r2SCAN gives TaCuSi in I4/mmm a heat of formation of -0.42 eV atom⁻¹.

HSE06 predicts that Mg₄O₁₂SnW₂ in #148 has a calculated bandgap energy of 4.48 eV.

r2SCAN+rVV10 predicts that LiCd5As3Se in Ibca has a heat of formation of -0.37 eV atom⁻¹.

HSE06 gives OsSeTe in #198 (spin-unpolarized) a calculated bandgap energy of 0.81 eV.

r2SCAN with independent particles and HSE06's gap, at long wavelengths gives Bi₃LuO₆ in #206 an independent-particle birefringence Δn in the long-wavelength limit of 0.000 and a static refractive index in the independent-particle approximation of 2.37.

r2SCAN+rVV10 predicts that Bi₄Pb₇Se₁₃ in #12 has a D_calc of 7.87 g/cm³, a formation energy ΔEcp relative to the most competing phases of 6 meV/atom and a cohesive energy of 3.36 eV atom⁻¹. Experimentally, it has a density of 7.96 g/cm³ (monoclinic, single crystal, 298 K, X-ray density).

HSE06 gives O₄Pb₃Zn in #198 a heat of formation of -1.06 eV atom⁻¹.

r2SCAN gives the (10-11) surface of Nb4As3N in P63/mmc a specific surface energy of 1.86 J/m².

HSE06 predicts that BaMgNdO₆Ta in #4 (remark: 4f levels left out) has a calculated bandgap energy of 5.78 eV.

r2SCAN predicts that Dy₃Ga₂Sn₃ in #189 has a heat of formation of -0.73 eV atom⁻¹.

r2SCAN predicts that the (111) surface of NbCoSn in F-43m (no spin) (remark: may be polar) has a specific surface energy of 2.17 J/m².

r2SCAN+D4 predicts that GeS in #12 has a calculated Kane energy at the minimum direct band gap of 0.21 eV.

Meep, on r2SCAN+rVV10 gives La2RuN3 in Immm a WGP ER (λ = 248 nm) of 32.7 dB and a TM transmittance of the wire-grid polarizer at 248 nm of 45 %.

anisotropic Eliashberg theory in r2SCAN gives Cu₂Er₂In in #127 a Tc (anisotropic Eliashberg, r2SCAN) of 1.4 K.

r2SCAN+rVV10 gives Br₃CdCl₃Cs₂Pb in #146 a magnetization M of 0.00 μB per atom.

r2SCAN predicts that B₃BeTi₂ in #191 has a bulk modulus of 220 GPa.

perturbation theory (r2SCAN) predicts that O₄Pb₃ in #135 has an ε∞ (AMSET input) of 5.3.

HSE06, on the structure from r2SCAN+U, of the electrons alone, at long wavelengths gives Fe₂O₅Ta in #2 an index of refraction of 2.261 and a double refraction of 0.155.

r2SCAN gives GaK₇PSb in #12 a magnetization M of 0.00 μB per atom.

r2SCAN gives Ni13O14 in R-3 a magnetization M of 0.00 μB per atom.

HSE06 gives rutile O₂Ti a heat of formation of -3.18 eV atom⁻¹. Experiment gives O2Ti (P42/mnm) a formation enthalpy of -218 kcal/mol, or -3.151 eV/atom (rutile, 298 K).

r2SCAN+rVV10 predicts that BaBi₂KLi₂Te₂ in #99 has a heat of formation of -1.06 eV atom⁻¹.

r2SCAN predicts that Al₃Be₁₇Co₄ in #160 (remark: the magnetic order is undecided) has a highest magnetic moment on any atom of 0.77 Bohr magnetons, a μ0M of 0.00 T, an absolute DOS spin polarization at EF of 0.00 % and an energy gain of the FM state over the most stable alternative spin configuration of -2 meV per magnetic atom.

Boltzmann equation in the hybrid HSE06 predicts that Cu₂In₂S₃Te in #5 has a ratio of coherences' conductivity κC to total lattice thermal conductivity at 300 K (Boltzmann equation, HSE06) of 1.59 %, a ratio of κL along the most conductive direction to that along the least conductive at 300 K (Boltzmann transport, HSE06) of 1.15, a lowest principal lattice thermal conductivity (LTC) at 300 K from an HSE06 phonon BTE calculation of 5.68 W m⁻¹ K⁻¹, an average phonon broadening relative to mode frequency at 300 K from the BTE with the HSE06 hybrid functional of 3.05 % and an orientation-averaged phonon thermal conductivity at 300 K calculated with the HSE06 hybrid functional of 6.11 W m⁻¹ K⁻¹.

r2SCAN predicts that Ag₃Au₄Pd₅ in #115 has a formation energy ΔEcp relative to the most competing phases of -5 meV/atom.

r2SCAN predicts that MnReV₂ in #225 has an average volume per atom of 13.5 Å³ per atom.

r2SCAN gives Ag₃In₃Mg₂S₈ in #166 a shear modulus G of 33 GPa and a Young's modulus of 87 GPa.

r2SCAN gives YZrTe2 in R-3m a solar-weighted absorptance of a planar surface of 41 %, a T_vis (daylight, 10 nm thick film) of 62 %, a Q_LSP (−ε′/ε″) at 532 nm of 0.61 and a R(532 nm) of 45 %.

r2SCAN predicts that Ca₃Hg₃Sb₄ in #36 has a magnetization M of 0.00 μB per atom.

r2SCAN+U predicts that F₈Ni₃Zn in #148 has an average volume per atom of 10.2 Å³ per atom.

PBEsol gives Al₃OsTa₂ in #194 a bulk modulus of 202 GPa.

r2SCAN predicts that CaLi₂O₂ in #164 has a bulk modulus of 99 GPa.